r²SCAN+rVV10 predicts that Ta-terminated ε-TaN-structured TaN(0001) with an Al3Sc(111) overlayer has an interfacial spacing d of 2.12 angstrom. r²SCAN+rVV10 predicts that Na2O(111) with a CuPd(110) overlayer has an interfacial spacing d of 2.69 angstrom.